DFT results

At the r2SCAN shifted to the HSE06 gap level, LaCeAg2O2Se2 (space group P4mm, #99) shows a n∞ of 2.37, a high-frequency relative permittivity of 5.62, a n(589 nm) of 2.47, a birefringence in the long-wavelength limit of 0.026, a birefringence at 589 nm of 0.047 and an optical absorption edge at 1 μm⁻¹ (direct transitions only) of 2.88 eV.
At the r2SCAN shifted to the HSE06 gap level, Rb3BiF7 (space group Cm) shows a n∞ of 1.58, a high-frequency relative permittivity of 2.49, a n(589 nm) of 1.51, a birefringence in the long-wavelength limit of 0.068, a birefringence at 589 nm of 0.023 and an optical absorption edge at 1 μm⁻¹ (direct transitions only) of 1.50 eV.
According to r2SCAN shifted to the HSE06 gap, Cs2PdHg2H4 (space group I4/mmm) has a n∞ of 3.33 and a n(589 nm) of 1.89.
According to r2SCAN+rVV10 shifted to the HSE06 gap, K4La3UTe8 (space group R-3m) has a n∞ of 2.39, a high-frequency relative permittivity of 5.74, a n(589 nm) of 2.41, a birefringence in the long-wavelength limit of 0.179, a birefringence at 589 nm of 0.089 and an optical absorption edge at 1 μm⁻¹ (direct transitions only) of 1.44 eV.